Task: estimate the rSCAN result for AlIn₃Sb₂As₂ [Cmm2, orthorhombic] (remark: doubtful: it includes the strain energy of another functional's geometry).
Answer: excess enthalpy over a mechanical mixture of P4̄3m AlIn₃As₄ and P4̄3m AlIn₃Sb₄ 27.65 meV per atom